Calculated properties

the reaction CH3OH* → CH3O* + H* on Ir(111) precovered with 1.9 acac per nm², 1.61 nm² cell, acac: acetylacetonate by optB88-vdW//rev-vdW-DF2 (remark: the same calculation in rev-vdW-DF2 missed its lab check on clean surfaces' barriers; the barrier may be too high, as the path starts above the reactants' lowest state; the clean surface's cell may differ in width) -> energy of the transition state less that on the clean surface, both relative to the gas -0.07 eV
a shorted capacitor of polar (Pca21) HfO2 (001) between Mo(110) electrodes, 8 cation planes thick, bcc Mo strained to fit the film, abrupt single-domain model, polarization counted from cubic fluorite, with 1 O added for each outermost cation at its top interface by RPBE on r2SCAN+rVV10 geometries (remark: not checked against measurements; such voltages were far off in lab checks, mostly with the wrong sign) -> built-in voltage (top electron barrier minus bottom, at zero displacement field) 0.01 V
rutile SnO2 [P42/mnm], Nb on Sn's site next to Zn on Sn's site, charge 0, spin 1/2, about Cs symmetry, nucleus: Sn with 6 O at 2.01 to 2.14 Å, 2.14 Å from the atom with the most spin by HSE06 -> net spin on the atom (in its Voronoi cell) -0.006 electrons, net s spin on the atom (in its PAW sphere) -0.004 electrons, net p spin on the atom (in its PAW sphere) -0.007 electrons, net d spin on the atom (in its PAW sphere) -0.002 electrons, net f spin on the atom (in its PAW sphere) 0.001 electrons
protolytic elimination of HCl from SnCl$_{4}$ + CH$_{3}$SH to form Sn(CH$_{3}$S)Cl$_{3}$ in the gas phase by CCSD(T)//ωB97X-D3(BJ) (remark: the same calculation in ωB97M-V missed its lab check on activation energies; its basis overbinds saddles with such heavy atoms, so the barrier is probably too low) -> activation enthalpy at 298 K (from separated reactants, singlet path) 55.8 kJ/mol
amorphous ternary oxide containing gallium and zinc in a mole ratio of 1 to 5, O atom (bonded to 4 Zn; 3.08 Å from the defect) at an O vacancy holding one H (charge -1; as H on metal; the missing O was bonded to 1 Ga and 3 Zn; nearest metals Zn at 1.6 Å, Zn at 2.2 Å, Zn at 2.2 Å, Ga at 2.3 Å and Zn at 3.3 Å) by r2SCAN (remark: not checked against measurements; a learned potential made the glass; it may ionize in a larger cell; metals trap two of the electrons, and in HSE06 such forms are almost never as stable as charge +1; without the cell's charged background, about 0.2 eV higher per unit of positive charge; with the core hole its sign may differ) -> initial-state O 1s binding-energy shift (relative to its element's mean in the defect-free film) 0.47 eV, initial-state O 1s binding-energy shift (relative to the same atom without the defect) 0.15 eV
amorphous oxide with a metal composition of In:Ga:Zn = 3:1:2, O atom (neighbours Ga at 2.00 Å (which has 4 O), Ga at 2.07 Å (5 O), Zn at 2.14 Å (4 O), In at 2.16 Å (5 O); 2.42 Å from the defect) at an O vacancy holding one H (charge +1; as H on metal; the missing O was bonded to 3 In and 1 Ga; nearest metals Ga at 1.9 Å, In at 2.2 Å, In at 2.3 Å, In at 2.7 Å and Zn at 3.0 Å) by HSE06 ΔSCF on r2SCAN geometries (remark: not checked against measurements; a learned potential made the glass; without the cell's charged background, about 0.2 eV higher per unit of positive charge) -> core-level O 1s binding-energy shift (relative to its element's mean in the defect-free film) 0.17 eV
β-Ga$_{2}$O$_{3}$ [C2/m], Ga-site vacancy paired with Mg substituting for Ga, first Ga site 4-coordinate by O, mean 1.84 Å, second Ga site 6-coordinate by O, mean 2.00 Å, spin-only moments 2 μB (charge -2) and 1 μB (charge -3), charge -3 in a higher-lying local minimum by HISS (remark: the pair isn't bound at some charges; its two charges lie on unlike sites) -> mass-weighted displacement ΔQ between the charge states (-2/-3) 2.49 amu^½ Å, largest displacement of an atom between the charge states (-2/-3) 0.18 Å
amorphous InGaZnO4, H atom (neighbours Zn at 1.66 Å (which has 3 O), Zn at 1.81 Å (3 O); nearest O at 2.27 and 2.46 Å) at an O vacancy with one H 2.5 Å away (charge 0; as H on metal; the missing O was bonded to 2 In and 2 Zn; the metals nearest to the vacant site are In at 2.3 Å, Zn at 2.4 Å, Zn at 2.4 Å, In at 2.8 Å and Zn at 2.9 Å) by HSE06 on r2SCAN geometries (remark: a learned potential made the glass; it may ionize in a larger cell; this form is never the stable one in HSE06) -> net s spin on the atom (in its PAW sphere) 0.004 electrons
lone Zn adatom on stepped Pd(111) at the B step (triangular microfacet) by RPBE (remark: the slab's magnetism may be an artefact) -> energy at the step's foot relative to the terrace -0.558 eV
RuHCl(CO)$_{3}$(ads) on RuAl(110) with Al/Ru termination by rev-vdW-DF2 -> net Bader charge on the adsorbate -2.35 e, work function change on adsorption (one adsorbate per 1.01 nm²) 0.71 eV, highest harmonic wavenumber of the adsorbate 1936 cm-1
w-AlN, Cr substituting for Al, charge +2, spin 1/2, about Cs symmetry, nucleus: N with 1 Cr at 1.81 Å and 3 Al at 1.97 to 1.98 Å, 1.81 Å from the atom with the most spin by HSE06 -> principal ¹⁴N hyperfine value (smallest in size) 1.19 MHz, principal ¹⁴N hyperfine value (middle in size) -6.82 MHz, principal ¹⁴N hyperfine value (largest in size) -8.01 MHz, core-polarization part of the isotropic ¹⁴N hyperfine coupling 1.30 MHz
one additional H atom incorporated in an amorphous Ru$_{70}$Ta$_{30}$ matrix, single cell, highest saddle of the easiest percolating path, neighbours Ru 1.68, Ta 1.93, Ta 1.94 Å, no ZPE by PBEsol on rescaled r2SCAN geometries (remark: the same calculation in r2SCAN missed its lab check on diffusion barriers; for H in metallic glasses such barriers are mostly above the measured ones; a learned potential made the glass) -> activation energy of permeation (per atom, from H2 gas) 0.26 eV, activation energy of diffusion 0.53 eV
SiGe (F-43m) with Be on 1.56% of the Ge sites (3.7×10²⁰ cm⁻³), ordered alloy, periodic array of neutral dopants, at the undoped r2SCAN lattice, no spin-orbit coupling by LAK on r2SCAN geometries (remark: not checked against measurements) -> Fermi level below the valence band edge (undoped host with as many holes in rigid bands) 0.289 eV, density of states at the Fermi level (undoped host with as many holes in rigid bands) 4.1e+21 per eV per cm³
HfZrO4 [Pc], C on O's site next to Sr on Hf's site, polar orthorhombic phase, Hf and Zr in alternate (001) planes, charge 0, on the O site with 2 Zr at 2.04 to 2.16 Å and 1 Hf at 2.13 Å, atom: Sr with 7 O at 2.26 to 2.87 Å, part of the defect by HSE06 ΔSCF on r2SCAN geometries (remark: such values missed their lab check, which had only other elements) -> core-level Sr 3d binding-energy shift (relative to Sr on Hf's site at charge -2) 0.70 eV
protolytic elimination of CH$_{4}$ from SiCl(CH$_{3}$)$_{3}$ + HI to form SiClI(CH$_{3}$)$_{2}$ in the gas phase by transition-state theory with Eckart tunneling on PBE0-D3(BJ)//ωB97X-D3(BJ) (remark: the same calculation in ωB97M-V missed its lab check on rates) -> log10 of the rate constant in cm³ molecule⁻¹ s⁻¹ (100 °C, high-pressure limit) -31.9, log10 of the rate constant in cm³ molecule⁻¹ s⁻¹ (200 °C, high-pressure limit) -28.0, log10 of the rate constant in cm³ molecule⁻¹ s⁻¹ (300 °C, high-pressure limit) -25.4, log10 of the rate constant in cm³ molecule⁻¹ s⁻¹ (400 °C, high-pressure limit) -23.6
Ge(100)-(2×1):H with one H bonded to each Ge of every dimer, band of the antisymmetric Hf-N stretch of N bonded to two C and Hf (mixed with the rock of CH3 bonded to N; symmetric N-C stretch of CH3 bonded to N; 2 modes per cell) at the reacting site after the step Ge-H* + Hf(NMe2)4 → Ge-Hf(NMe2)3* + HNMe2, simulation cell of 1.3 nm² by PBEsol (remark: not checked against measurements; the product may have lower forms) -> infrared intensity (per cell, field normal to the surface) 0.6 km/mol
4H-SiC(0001) with one hydrogen atom on every top Si atom, reaction Si-H* + InMe3 → Si-InMe2* + CH4 (ligand exchange on a hydrogen-ended surface), simulation cell of area 0.98 nm² by transition-state theory on HSE06-D3(BJ)//r2SCAN+rVV10 with a ωB97M-V cluster correction (remark: not checked against measurements; on the hexagonally stacked one of this polytype's two terraces) -> log10 of the rate constant of crossing the barrier in s⁻¹ (from the adsorbed state, 300 °C) -5.1, log10 of the rate constant of crossing the barrier in s⁻¹ (from the adsorbed state, 400 °C) -2.5
shorted capacitor of wurtzite Al0.67Sc0.33N (0001) on Pt(111) and under Nb-ended NbN(111), 8 cation planes thick, ordered alloy with zigzag chains of the rarer cation, fcc Pt and rock-salt NbN strained to fit the film, abrupt single-domain model, at the top electrode by PBEsol on r2SCAN+rVV10 geometries (remark: the same calculation in r2SCAN+rVV10 missed its lab check; the top electrode is strained by up to 5.0%; a band edge is near the Fermi level in r2SCAN+rVV10, so carriers may spill into the film; includes any change in the interface's bonding) -> change in the electron barrier on polarization switching (pointing away from the electrode minus toward it) 0.95 eV
slab of Pca2_1 Hf$_{0.5}$Zr$_{0.5}$O$_{2}$(111) in contact on both sides with the (111) surface of short-circuited rhodium electrodes, 6 cation planes thick, ordered alloy, fcc Rh strained to fit the film, abrupt single-domain model, polarization counted from cubic fluorite, with 1/2 O removed and 1/2 F added for each outermost cation at its top interface by LDA on r2SCAN+rVV10 geometries (remark: not checked against measurements) -> difference between the polarities in the two interfaces' mean electron barrier (polarized up minus down) 0.05 eV, energy difference between the polarities (polarized up minus down) -0.01 J/m²
W$_{2}$C [P$\bar{3}$1m], vacancy-assisted Ir migration, substitutional on the W site, paired with V_W by RPBE on r2SCAN geometries (remark: not checked against measurements; activation energies built on it missed their lab check) -> migration barrier (along [001]) 2.89 eV, upper bound on the migration barrier (in all three dimensions) 3.20 eV, top of the highest hop in which the guest moves (above the lowest guest-vacancy pair) 2.09 eV
ZrSiO4 [I41/amd], interstitial Ta by DD-RSH-CAM (remark: a lower state may be missing; spin-orbit coupling matters here, and is left out; less sure for a partly filled d or f shell; a charge may not be stable; the carriers may be the host's own; this method missed its lab check) -> transition level above valence band (-3/-5) 7.85 eV, transition level below conduction band (-3/-5) 0.15 eV
CH2CHCCH adsorbed on Al-terminated Ni2Al3(10-11) by detailed balance with unit sticking on RPBE//rev-vdW-DF2 (remark: the same calculation in rev-vdW-DF2 missed its lab check on binding energies) -> log10 of the desorption rate constant in s⁻¹ (200 °C) -8.8, log10 of the desorption rate constant in s⁻¹ (300 °C) -3.9, log10 of the desorption rate constant in s⁻¹ (400 °C) -0.5
CoSi [P2$_{1}$3], randomly distributed C interstitials, 6.2 for every 100 sites of the host lattice, starting from ferromagnetic order, stationary atoms, mean over transport directions by PBEsol + Kubo-Greenwood (remark: not checked against measurements; unreliable and perhaps mostly an artifact, as the method gives even the perfect crystal a sizable resistivity; the host has few or slow carriers, so it may be off severalfold; the interstitials may not be on their most stable site; another site could change it twofold or more; a cell changed shape, which a film might not allow; not fully relaxed) -> residual resistivity of one spin channel alone (spin parallel to the starting moments) 740 μΩ cm, residual resistivity of one spin channel alone (spin antiparallel to the starting moments) 740 μΩ cm
bixbyite In$_{2}$O$_{3}$(111) fluorinated with 3.4 bridging F per nm², recoil ejection of O from the surface, individual trajectory of oxygen recoiling perpendicularly outward from 1.83 Å below the slab's highest atom, initial kinetic energy 8.18 eV, 4 O–In bonds to the surface, 0 K, 1.78 nm² cell by r2SCAN molecular dynamics -> kinetic energy of the O along the normal (at 5.48 fs) 7.72 eV, kinetic energy of the O along the normal (at 11.25 fs) 6.49 eV, kinetic energy of the O along the normal (at 16.58 fs) 4.89 eV, kinetic energy of the O along the normal (at 24.33 fs) 2.74 eV, kinetic energy of the O along the normal (at 34.35 fs) 1.70 eV, kinetic energy of the O along the normal (at 46.35 fs) 1.10 eV
amorphous ternary oxide containing indium and gallium in a mole ratio of 2 to 1, O atom (bonded to 4 In at 2.14 to 2.25 Å), quenched sample no. 6, free of defects by r2SCAN (remark: such values missed their lab check; a learned potential made the glass; the sign means little, as η is near 1) -> quadrupole coupling C_Q of ¹⁷O 1.87 MHz, field-gradient asymmetry η 0.95
TiAl$_{3}$ [I4/mmm], tI8 D0₂₂, shear loading on (001) toward [010], all other stresses relaxed by RPBE -> true shear stress (at 1.4% shear strain) 1.24 GPa, true shear stress (at 3.5% shear strain) 3.09 GPa, true shear stress (at 7% shear strain) 6.07 GPa, true shear stress (at 10.5% shear strain) 8.76 GPa, true shear stress (at 14% shear strain) 11.0 GPa, true shear stress (at 17.5% shear strain) 12.7 GPa
nitrogen substituting for oxygen near the interface of amorphous Al$_{2}$O$_{3}$ on amorphous InGaZnO$_{4}$, d$_{int}$ = 6.6 Å (in a-InGaZnO$_{4}$, from interface #2) by HISS (remark: one site in one model; a metastable level in HSE06; the glass itself may hold the carrier; includes a wider rearrangement of the stack; an unsure charge correction; its depth differs with its charge; the same calculation in HSE06 missed its lab check) -> transition level above valence band of amorphous InGaZnO4 (+3/+2) 2.94 eV
OH-terminated α-Al$_{2}$O$_{3}$(0001) with terminal and bridging OH densities of 5.1 and 5.1 nm⁻², respectively, C atom (bonded to H and 2 C; one of 5 alike) of intact adsorbed aniline, adsorbate coverage of 0.73 per nm² by r2SCAN ΔSCF on r2SCAN+rVV10 geometries (remark: not checked against measurements; at best metastable, as a reacted form is lower; a bond of the surface opens) -> core-level C 1s binding-energy shift (relative to C bonded to H and 2 C in gaseous aniline, a mean over 5 such atoms) 1.33 eV, initial-state part of the C 1s shift (relative to C bonded to H and 2 C in gaseous aniline, a mean over 5 such atoms) 2.04 eV, final-state (screening) part of the C 1s shift (relative to C bonded to H and 2 C in gaseous aniline, a mean over 5 such atoms) -0.71 eV
InP(110) clean surface, reaction Te (adatom) + P (top layer) → Te (top layer) + P (adatom) (an adatom's exchange into the top layer), surface supercell of 1.47 nm² by RPBE//r2SCAN+rVV10 (remark: not checked against measurements) -> activation barrier 0.91 eV, reverse barrier 0.68 eV
amorphous In-Zn oxide (In:Zn = 5:1), In atom (bonded to 5 O; 3.47 Å from the defect) at an O vacancy holding two H (charge 0; as two H on metals; the missing O was bonded to 3 In; nearest metals In at 1.8 Å, In at 2.3 Å, In at 2.4 Å, In at 3.1 Å and In at 3.3 Å) by HSE06 on r2SCAN geometries (remark: such values missed their lab check, which had only other elements; a learned potential made the glass) -> quadrupole coupling C_Q of ¹¹⁵In -139 MHz
a free-standing (100) film of 6 cation layers cut from polar orthorhombic (Pca21) HfO2, polar axis c, 1×2 cell, bare, doped with 2 Nd for Hf and 1 O vacancy per 51 Å² cell, dopants in the middle layers by one-shot HSE06 on r2SCAN+rVV10 orbitals and geometries (remark: not checked against measurements; the doped film is only metastable; includes a rearrangement of a face) -> solution energy (taking up hexagonal Nd2O3 and giving off monoclinic HfO2) 0.730 eV per Nd
rearranged NH$_{2}$- and NH-terminated amorphous Si$_{3}$N$_{4}$ surface at an adsorbed HCl coverage of 1.7 nm⁻², removal of one surface atom as NH3(g), cell area 1.16 nm² by rev-vdW-DF2//r2SCAN+rVV10 (remark: not checked against measurements; a rebuilt layer, which a real surface needn't reach; an upper bound; one patch of a glass that a learned potential made; the starting surface has a lower form) -> removal energy (at the easiest site found, with any ligands taken from the surface) 1.62 eV